Computed values

When [Ce(HSO4)(H2O)7]2+ (solvent: water) (square antiprismatic, doublet, ligand bound by 1 sulfuryl O, protonated at sulfuryl O; ligand, in any protonation state: sulfate) is calculated with B3LYP-D4/C-PCM with 12 explicit outer waters, the mean bond length from Ce to the ligand's sulfuryl O is 2.579 Å, the Ce–water bond distance (avg.) is 2.578 Å, the number of hydrogen bonds accepted from the solute by outer-shell water molecules is 13 and the number of H-bonds accepted by the solute from the outer waters is 4.